{"formula": "monoclinic SSe₃SnTi", "sg": "Cm", "case": "(100) biaxial strain, ε = -1%", "xc": "LDA", "computed band gap [eV]": 0.0}
{"formula": "orthorhombic Al₂BiO₈Sb", "sg": "Immm", "xc": "PBEsol", "mean electron mass [m_e]": 0.19}
{"formula": "tetragonal Eu₂HgSeTe₂", "sg": "I4/mmm", "xc": "SevenNet-l3i5 (machine-learned potential)", "lowest optical phonon at the zone centre (negative if imaginary) [cm⁻¹]": -30.39}
{"formula": "Al3B5N5Sb3", "sg": "P3m1", "xc": "SCAN+rVV10", "energy of formation [eV/atom]": 0.1}
{"formula": "rhombohedral F₆TlU", "sg": "R3̄", "xc": "SevenNet-0 (machine-learned potential)", "elastic constant C44 [GPa]": 3.13, "Poisson's ratio (Hill average)": 0.332, "longitudinal speed of sound in a polycrystal [km/s]": 1.843, "transverse speed of sound in a polycrystal [km/s]": 0.924, "elastic Debye temperature [K]": 115.9}
{"formula": "tetragonal Cr₂Ge₂Th", "sg": "I4/mmm", "case": "pressurized to 7.5 GPa", "xc": "PBEsol", "lattice constant a [Å]": 4.012, "lattice constant c [Å]": 10.45, "density [g/cm³]": 9.498, "mean distance to the nearest neighbour [Å]": 2.562, "shortest distance from Cr to its first shell of neighbours [Å]": 2.427, "longest distance from Cr to its first shell of neighbours [Å]": 2.427, "experimental value": "Cr2Ge2Th (ThCr2Si2 type, I4/mmm) at ambient pressure: a = 4.11, c = 10.83 Å"}
{"formula": "Ca3HfCrO7", "sg": "I4mm", "xc": "PBEsol", "volume [Å³/atom]": 13}
{"formula": "tetragonal Co₂Ge₃W", "sg": "P4̄m2", "xc": "SCAN+rVV10", "density of states within about 0.2 eV of the Fermi level [states/eV per atom]": 0.181}
{"formula": "hexagonal CFe₂Ga", "sg": "P6̄m2", "case": "(101̄0) biaxial strain, ε = -2%", "xc": "r2SCAN", "remark": "doubtful", "net moment [μB/atom]": 0.0}
{"formula": "tetragonal Pd₅Ru₄", "sg": "I4/mmm", "xc": "HSE06", "energy of formation [eV/atom]": 0.2}
{"formula": "BrI", "sg": "Cmcm", "case": "started as Cmcm", "xc": "LDA", "computed band gap [eV]": 1.0}
{"formula": "Y2PbC", "sg": "P63/mmc", "xc": "HISS", "lowest optical phonon at the zone centre (negative if imaginary) [cm⁻¹]": 43.14}